{"compound": "Ti4Co3Cu", "space_group": "Pmmm", "system": "+3% shear strain between [100] and [010]", "method": "r2SCAN+rVV10", "remark": "doubtful", "density of states within about 0.2 eV of the Fermi level [states/eV per atom]": 0.609, "spin polarisation near the Fermi level [%]": 44.52, "largest spin moment on one atom [μB]": 1.445, "energy relative to the unstrained cell [meV/atom]": 3.471, "shear stress [GPa]": 2.764}
{"compound": "Cr1 Ni4 Pd1", "space_group": "F-43m, no. 216", "method": "hybrid DFT (HSE06)", "remark": "not the ground state", "density of states within about 0.2 eV of the Fermi level [states/eV per atom]": 0.425, "spin polarisation near the Fermi level [%]": -38.49, "largest spin moment on one atom [μB]": 3.868}
{"compound": "RuCoNiAl3", "space_group": "P4mm", "system": "-1% biaxial strain in the (001) plane", "method": "hybrid DFT (HSE06)", "density of states within about 0.2 eV of the Fermi level [states/eV per atom]": 0.205, "energy relative to the unstrained cell [meV/atom]": 3.072, "mean in-plane stress, positive in tension [GPa]": -4.021}
{"compound": "Hf1 Pd2", "space_group": "Immm, no. 71", "system": "with the lattice vectors of TaPd2", "method": "DFT (r2SCAN)", "density of states within about 0.2 eV of the Fermi level [states/eV per atom]": 0.505, "mean Fermi velocity [10⁵ m/s]": 5.025, "Drude plasma energy (mean over directions) [eV]": 5.018, "resistivity times mean free path, ρλ (mean over directions) [10⁻¹⁶ Ω m²]": 11.62}